PET-OMat-S+D3(BJ) (machine-learned potential) gives C18H10F3NO6S4 [P-1] (at 1 GPa) (remark: without LO-TO splitting) a highest zone-center phonon of 3151 cm-1.